r²SCAN gives magnesium at the nickel position (site 2 of 2) in BaNi₄O₈ (R-3m) (1-in-8 replacement) (remark: doubtful: the cells may differ in a second way, such as a distortion that only some of them made, so their differences needn't come from the stated change) a max. atomic spin moment m_s of 0.847 Bohr magnetons.
PBEsol+SOC gives HoOH(110) surface (F-43m) (3.7 Å thick) a max. atomic spin moment m_s of 3.705 Bohr magnetons and a maximum absolute site-resolved orbital moment m_orb of 3.443 Bohr magnetons.
r2SCAN+rVV10 predicts that the (11-20) surface of KGeVCl6 (P312) (6.5 Å film) (remark: doubtful: the result may have an error that comes from the set-up or the analysis) has a max. atomic spin moment m_s of 1.757 Bohr magnetons.
HSE06 predicts that niobium at the silicon position in alpha-quartz silica (P3₂21) (1-in-9 replacement) (remark: doubtful: differences from other cells or methods may come from unequal k-meshes, smearings or other settings) has a max. atomic spin moment m_s of 0.473 Bohr magnetons.
SCAN+rVV10 gives MnN4H8Cl2 (C2/m) a max. atomic spin moment m_s of 4.529 Bohr magnetons.
r2SCAN+rVV10 predicts that HgRhF₆ (R-3) has a max. atomic spin moment m_s of 0.640 Bohr magnetons.
r²SCAN gives hydrogen at the oxygen position (site 2 of 5) in Li₄MoO₅ (P-1) (1-in-20 replacement) (remark: doubtful: differences from other cells or methods may come from unequal k-meshes, smearings or other settings) a max. atomic spin moment m_s of 0.536 Bohr magnetons.
BEEF-vdW predicts that MgNd₂TiO₆ (P2₁/c) has a max. atomic spin moment m_s of 2.843 Bohr magnetons.
r2SCAN+D3(BJ) gives tellurium at the iodine position (3-fold site) in strontium iodide (SrI₂) (Pbca) (1-in-16 replacement) (remark: doubtful: differences from other cells or methods may come from unequal k-meshes, smearings or other settings) a max. atomic spin moment m_s of 0.684 Bohr magnetons.
r²SCAN predicts that RbVBr3 (P63/mmc) has a max. atomic spin moment m_s of 2.659 Bohr magnetons. In the lab, it shows an ordered moment of 1.53 μB (for V, neutron diffraction).
LAK gives Mg₂MnI₆ (P-31m) a max. atomic spin moment m_s of 4.474 Bohr magnetons.
r2SCAN50 gives iridium at the aluminum position in wurtzite aluminum nitride (P6₃mc) (1-in-24 replacement) (remark: doubtful: differences from other cells or methods may come from unequal k-meshes, smearings or other settings) a max. atomic spin moment m_s of 1.091 Bohr magnetons.
r²SCAN gives BaVF₆(11-20) surface (R-3) (3.7 Å thick) a max. atomic spin moment m_s of 0.966 Bohr magnetons.
r²SCAN gives the (100) surface of VMoTaO6 (P-421m) (4.8 Å film) (remark: doubtful: differences from other cells or methods may come from unequal k-meshes, smearings or other settings) a max. atomic spin moment m_s of 1.343 Bohr magnetons.
PBEsol predicts that Na₂SrCoO₄(100) surface (I-4) (11.4 Å thick) has a max. atomic spin moment m_s of 1.879 Bohr magnetons.
optB88-vdW predicts that Cs2RuF2IBr3 (Fmm2) has a max. atomic spin moment m_s of 1.473 Bohr magnetons.